Computed values

Crystal, Space group, System, Theory, Remark, Substitution energy [eV]
Pd2 Pt9 Ti1, P4/mmm, "In_Pd, 1 in 4", r²SCAN+SOC, doubtful: it includes the strain energy of another functional's geometry, -1.2